4H-SiC [P63mc], Au on Si's site, 4H polytype, charge 0, spin 3/2, on the hexagonal site of Si, about C3v symmetry, nucleus: Si with 4 C at 1.85 to 1.89 Å, 3.11 Å from the atom with the most spin, mean of 6 alike
functional: PBEsol on HSE06 geometries
remark: the isotropic part lacks core polarization
Fermi-contact hyperfine coupling a for silicon-29: 0.96 MHz
²⁹Si dipolar hyperfine coupling T (A∥ = a_iso + 2T): -0.37 MHz